Computed values

crystal	symmetry	case	theory	work function [eV]
TmOsB4	Pbam	(100) surface, ending in B (out of TmOsB) over B, TmOs (out of TmOsB) and B	r2SCAN meta-GGA	4.38
Sr5Al9	No. 166	(0001)-oriented surface, top layer Al, then Sr	r2SCAN meta-GGA	3.18
SrCa3Al8	No. 160	(10-11)-oriented surface, top layer Ca, then 3 Al, Ca, Al and Ca	r2SCAN meta-GGA	3.27
Mn3O(PO4)3	No. 11	(001)-oriented surface, top layer half a layer of O, then O, 2 O, Mn, P, P, Mn, 2 O, O, 2 O, O, P, MnO2, OP, 3 O, O, 2 Mn, O, 3 O, OP, MnO2, P, O, 2 O, O, 2 O, Mn, P, P, Mn, 2 O, O, 2 O and O	r2SCAN meta-GGA	7.70